| Crystal | System | Theory | Remark | ²H quadrupolar coupling constant (C_Q) [MHz] | ηQ |
|---|---|---|---|---|---|
| reduced-density amorphous InGaZnO₄ (ρ = 5.24 g cm⁻³) | H atom (neighbours Ga at 1.65 Å (which has 4 O), Zn at 1.72 Å (3 O); nearest O at 2.76 and 2.77 Å) at an O vacancy holding one H (charge -1; as H on metal; the missing O was bonded to 1 In, 1 Ga and 1 Zn; nearest metals Ga at 1.7 Å, Zn at 1.9 Å, Zn at 2.9 Å, In at 3.2 Å and In at 3.6 Å) | r2SCAN meta-GGA | such values missed their lab check, which had only other elements; a learned potential made the glass; it may ionize in a larger cell; metals trap two of the electrons, and in HSE06 such forms are almost never as stable as charge +1 | 0.084 | 0.11 |